According to DFT-HSE06, Fe on Zr's site in monoclinic ZrO2 (P21/c) (net spin 6 μB at charge +2 and 5 μB at charge +1) (remark: the host itself traps this carrier about as well) has a (+2/+1) charge transition level above the VBM of 0.41 eV and a (+2/+1) charge transition level below the CBM of 4.88 eV.
At the DFT-PBEsol level, non-polar orthorhombic HfO$_2$ (space group Pbcn) doped with 12.5 cat.% Cr and charge-balanced by oxygen vacancies on 3.12% of oxygen sites (no applied stress, one SQS realization with cell contents Hf$_{28}$Cr$_4$O$_{62}$) (remark: not checked against measurements) shows a shortest pseudocubic lattice parameter of 4.894 Å, an intermediate-length cell edge in the pseudocubic setting of 5.172 Å and a max(a$_{pc}$, b$_{pc}$, c$_{pc}$) of 5.630 Å.
According to r²SCAN+rVV10, SiH$_3$(NiPr$_2$) on unpassivated Cu$_2$O(111) (molecular adsorbate, areal density 0.81 nm⁻²) (remark: at best metastable, as a reacted form is lower in r2SCAN+rVV10) has a net Bader charge of the adsorbate of 0.10 e and a ΔE$_{vac}$ on adsorption of -0.77 eV.
According to RPBE//rev-vdW-DF2, the reaction Ru(PhEt)(chd)* + O* → Ru(chd)* + cyclo[C(CH2CH3)(O)CHCHCHCHCH]* on Ru(0001) precovered with 5.0 O per nm² (1.59 nm² cell, PhEt: ethylbenzene, chd: 1,3-cyclohexadiene) (remark: the clean surface's value is doubtful; only an estimate, as no saddle converged; the clean surface's cell may differ in width) has a ΔE$_{TS}$ relative to the clean surface (gas-phase reference for both) of 0.67 eV.